Computed values

We ran r²SCAN on the barium strontium vanadium oxide BaSr<sub>2</sub>V<sub>2</sub>O<sub>8</sub> (R3m, no. 160) (remark: doubtful: the cell and its end members may not have kept one structure) and found that its energy of mixing from Ba3V2O8 and Sr3V2O8 in the R-3m structure is 18.47 meV/atom.